Calculated properties

At the r²SCAN+rVV10 level, the band of the Si-As stretch of AsH2 bonded to Si (mixed with the motion of the slab's own bonds; one mode per cell) at the reacting site after the step AsH3(g) → AsH2* + H* (at the two atoms of one dimer (bare Si and bare Ge)) on clean (2 × 1) Si(001) surface (cell area 2.4 nm²) (remark: the product may have lower forms; less sure, as it couples to atoms that were held) shows a harmonic wavenumber of 405 cm-1.